Calculated properties

Q: What does PBEsol ΔSCF on r2SCAN geometries give for Ge on Zr's site next to Nb on Zr's site in monoclinic ZrO2 (space group P21/c) (charge +1, atom: O with 1 Ge at 1.93 Å, 1 Nb at 2.13 Å and 1 Zr at 2.20 Å, 1.9 Å from the defect) (remark: such values missed their lab check)?
A: The O 1s binding energy shift with respect to the corresponding site in the pristine bulk is 0.45 eV and the O 1s BE shift referenced to the mean over O sites in the pristine host is 0.23 eV.

Task: estimate the G0W0@ωB97X-D3(BJ)//ωB97X-D3(BJ) result for gaseous ZrCpH3 (name: (cyclopentadienyl)trihydridozirconium) (remark: not checked against measurements).
Answer: binding energy of the occupied level numbered 1 from the HOMO, degenerate sets counted once 9.8 eV, binding energy of the occupied level numbered 2 from the HOMO, degenerate sets counted once 10.0 eV, binding energy of the occupied level numbered 3 from the HOMO, degenerate sets counted once 10.4 eV, binding energy of the occupied level numbered 4 from the HOMO, degenerate sets counted once 13.8 eV, binding energy of the occupied level numbered 5 from the HOMO, degenerate sets counted once 13.9 eV and binding energy of the occupied level numbered 6 from the HOMO, degenerate sets counted once 14.4 eV

Q: What does HSE06-D3(BJ)//r2SCAN+rVV10 give for the reaction NiCl2* + CO(g) → NiCl2(CO)* at a top Ni atom (originally bonded to 5 O) on clean NiO(100) (surface unit cell of 1.38 nm²) (remark: not checked against measurements; a state may be metastable)?
A: The ΔE of ligand uptake is 0.20 eV.

Task: estimate the DFT-r2SCAN result for vanadium hopping between interstitial positions in Ta4N5 (space group I4/m, No. 87).
Answer: net Bader charge of the V atom in the transition state 1.51 e, magnetic moment of V at the transition state 1.77 μ_B, relaxation volume ΔV_rel at the transition state 13.9 Å³ and d_min(V-N) at the TS 2.03 Å

Q: What does r2SCAN+rVV10 give for the reaction Si-H + HBr → Si-Br + H2 of one molecule with one Si-H bond in hydrogenated amorphous silicon carbonitride (SiCN:H) with 21% H (modelled as Si46N32C26H28) (at one 1.49 Å bond picked for a low transition state, with the attacked Si bonded to H at 1.49, N at 1.77, C at 2.01 and C at 2.08 Å, and the leaving H to 1 Si) (remark: the glass is a bond-switching model; this glass's gap and easiest reactions may be those of defects; the molecule splits at another bond first)?
A: The theoretical supercell band gap at Γ in the product state is 1.71 eV.

Q: What does RPBE//rev-vdW-DF2 give for CH3OH adsorbed on the (10-15) face of ruthenium already covered with 1.8 cyclopentadienyl ligands per square nanometer (1.69 nm² surface supercell) (remark: the same calculation in rev-vdW-DF2 missed its lab check on clean surfaces; the clean surface's cell may differ in width)?
A: The ΔΔE_ads vs. clean surface (positive = weaker binding) is 0.26 eV.

Task: estimate the DFT-HSE06 result for Sn on In's site next to interstitial O in bixbyite In2O3 (space group Ia-3) (in its lowest form at each charge) (remark: not checked against measurements).
Answer: formation energy relative to the unstrained crystal at -1.5% hydrostatic volume strain, charge -1, Fermi energy at the valence band edge 93 meV, formation energy relative to the unstrained crystal at +1.5% hydrostatic volume strain, charge -1, Fermi energy at the valence band edge -91 meV, strain-induced change in formation energy of the defect in charge state -1 with the Fermi level at the valence band maximum, most favourable orientation, (001) biaxial strain of -2% 115 meV, strain-induced change in formation energy of the defect in charge state -1 with the Fermi level at the valence band maximum, most favourable orientation, (001) biaxial strain of +2% -142 meV, formation enthalpy change of the defect in charge state -1 with uniaxial loading along [110] to -1% strain, preferred orientation, Fermi energy at the valence-band edge -26 meV and formation enthalpy change of the defect in charge state -1 with uniaxial loading along [110] to +1% strain, preferred orientation, Fermi energy at the valence-band edge -63 meV

Task: estimate the rev-vdW-DF2//r2SCAN+rVV10 result for the reaction CH3(g) + H* → CH4(g) (abstraction by a radical) at a surface N adatom on H-covered AlN(0001)-(2×2) surface with N adatoms (surface cell area 1.00 nm²) (remark: r2SCAN+rVV10 missed its lab check on barriers; a higher saddle may lie on the way; an electron probably moves on adsorption; the barrier may be largely the molecule's release from another site; the surface has already gained unpaired spins).
Answer: activation energy from the adsorbed state 0.95 eV